Calculations on the BiOBr(001)/HgI2(001) heterojunction with r2SCAN+rVV10 with HSE06 band edges yield a valence band offset E_v(BiOBr) − E_v(HgI2) of -1.49 eV and a conduction band offset E_c(BiOBr) − E_c(HgI2) of -0.468 eV.
With r2SCAN+rVV10 with HSE06 band edges, we obtain for the RbBr(100)/Sr4As2O(001) heterojunction a valence band offset E_v(RbBr) − E_v(Sr4As2O) of -3.38 eV and a conduction band offset E_c(RbBr) − E_c(Sr4As2O) of 0.234 eV.